## PtZnGe (P4/nmm)
r²SCAN results
volume: 15.7 A^3/atom

## YPO4 (P21/c)
r²SCAN results
energy separation between the two highest valence bands: 0.00 eV

## Ta3Al5 (Cmmm)
r²SCAN results
volume: 16.2 A^3/atom

## Bi3B5O12 (Pnma)
r2SCAN+rVV10 results
formation energy from the elements: -2.19 eV/atom

## Sc3IrGa2 (P4/mmm)
r²SCAN results
imaginary part of the interband dielectric function at 0.5 eV: 20
imaginary part of the interband dielectric function at 0.75 eV: 24
imaginary part of the interband dielectric function at 1 eV: 24
imaginary part of the interband dielectric function at 1.25 eV: 30
imaginary part of the interband dielectric function at 1.5 eV: 37
imaginary part of the interband dielectric function at 2 eV: 24

## AgAl5Te8 (C2)
r2SCAN+rVV10 shifted to the HSE06 gap results
refractive index extrapolated to infinite wavelength: 2.74
electronic part of the relative permittivity (εel): 7.50
refractive index n (λ = 589 nm): 3.06
optical birefringence (λ → ∞): 0.023
birefringence at a wavelength of 589 nm: 0.093
photon energy hν at the 1 per micron onset of direct absorption: 2.20 eV

## RbKZn2As2 (P-3m1)
r2SCAN+rVV10 results
K NQCC (absolute value): 1.94 MHz
max. NQR freq. (K): 0.968 MHz
Zn-site Vzz: 12.7 ×10²¹ V/m²
ηQ(Zn): 0.00
Zn NQCC (absolute value): 37.5 MHz
max. NQR freq. (Zn): 11.3 MHz

## chalcopyrite BeSnN2
r²SCAN results
average net Bader charge per Be atom: 1.73 e
average net Bader charge per Sn atom: 1.95 e
average net Bader charge per N atom: -1.84 e

## ordered Rb2PtAs0.5P0.5 (Amm2)
r2SCAN+rVV10 results
average net Bader charge per Rb atom: 0.73 e
average net Bader charge per Pt atom: -0.64 e
average net Bader charge per As atom: -0.90 e
average net Bader charge per P atom: -0.74 e

## KGeSe3 (P-1)
r2SCAN+rVV10 results
m*_DOS (electrons): 0.98 m_0
Nc at 300 K: 2.4e+19 per cm³
energy separation between the two lowest conduction bands: 0.36 eV
hole effective mass mp*: 1.3 m_0
density of states effective mass of holes: 2.2 m_0
300 K effective density of valence-band states NV: 8.2e+19 per cm³

## La5ZnGa4 (P4/mmm)
r²SCAN results
reflectivity for light of wavelength 450 nm: 62 %
reflectivity for light of wavelength 550 nm: 63 %
reflectivity for light of wavelength 633 nm: 58 %
reflectivity for light of wavelength 650 nm: 59 %

## Fe2GeO5 (Cmcm)
r2SCAN+U results
3d-projected electron count per Fe site in the occupied bands: 5.7
barycentre of the filled part of the Fe 3d band referenced to the valence band edge Ev: -5.46 eV
4s-projected electron count per Ge site in the occupied bands: 0.6
barycentre of the filled part of the Ge 4s band referenced to the valence band edge Ev: -7.79 eV
4p-projected electron count per Ge site in the occupied bands: 0.9
barycentre of the filled part of the Ge 4p band referenced to the valence band edge Ev: -4.83 eV

## CaTa4S8 (P63/mmc)
r²SCAN results
real relative permittivity (n² − k²) at 633 nm: 9.1
ε2 at 633 nm: 1.7

## C22H30Cl4N8Pd (P-1)
r2SCAN+rVV10 results
mean Bader atomic volume of palladium: 18.2 Å^3
mean Bader atomic volume of carbon: 9.1 Å^3
mean Bader atomic volume of nitrogen: 16.4 Å^3
mean Bader atomic volume of hydrogen: 5.8 Å^3
mean Bader atomic volume of chlorine: 30.5 Å^3

## AlTa4Te4Se4 (F-43m)
r2SCAN+rVV10 results
formation energy from the elements: -0.70 eV/atom

## LaRhPtIn2 (P4/nmm)
r²SCAN results
reflectivity for light of wavelength 450 nm: 46 %
reflectivity for light of wavelength 550 nm: 52 %
reflectivity for light of wavelength 633 nm: 54 %
reflectivity for light of wavelength 650 nm: 54 %

## Y4AsS3 (I4/mmm)
r²SCAN results
unscreened free-carrier plasma energy ħω_p: 5.71 eV
minimum unscreened plasma energy over polarizations: 5.37 eV
lowest bulk plasmon energy: 2.31 eV
width of the transparent region above the plasmon frequency: 0.14 eV
plasmonic figure of merit −ε′/ε″ at 633 nm: 2.5
solar absorptivity of the opaque material: 34 %

## LiHg2IO6 (R-3)
r²SCAN results
effective hole mass parallel to the ab plane: 2.0 m_0
m*h,∥c: 3.2 m_0

## Ca2CrO4 (Pna21)
r2SCAN+U results
formation energy from the elements: -2.83 eV/atom

## Hf2Fe3Si4 (Cmce)
r²SCAN results
resistivity × MFP, worst axis: 45.6 ×10⁻¹⁶ Ω m²
current spin polarisation P: 10 %

## LaMn4Ge6 (Cm)
r²SCAN results
formation energy from the elements: -0.16 eV/atom

## La2Zn6Ge3 (P-62m)
r²SCAN results
resistivity × MFP, worst axis: 118 ×10⁻¹⁶ Ω m²

## Na2CaCoCl6 (R3)
r2SCAN+U results
magnetic moment on the cobalt atom: 2.70 μB

## La2VRh3As4 (P-4m2)
r²SCAN results
average net Bader charge per La atom: 1.58 e
average net Bader charge per V atom: 0.93 e
average net Bader charge per Rh atom: -0.60 e
average net Bader charge per As atom: -0.58 e